First-principles data

| Compound | Space group | Theory | Result |
|---|---|---|---|
| SnRh₅Zr₂ | Pbam, orthorhombic | r2SCAN | 44 component of the elastic stiffness tensor in Voigt notation 117 GPa; 55 component of the elastic stiffness tensor in Voigt notation 120 GPa; 66 component of the elastic stiffness tensor in Voigt notation 73.3 GPa |
| SnRhSr | C2/m, monoclinic | r2SCAN | Bader partial charge averaged over Sr sites 1.37 e; Bader partial charge averaged over Rh sites -1.04 e; Bader partial charge averaged over Sn sites -0.33 e |